Simulation summary

With r2SCAN+rVV10, we obtain for tetragonal FeCo<sub>2</sub>Ni<sub>2</sub> (#107) a density of electronic states g(E) within roughly 0.4 eV on either side of the Fermi level of 0.848 states/eV per atom, a near-E<sub>F</sub> spin polarization of -66.21 % and a maximum atom-resolved spin moment of 2.917 μ_B.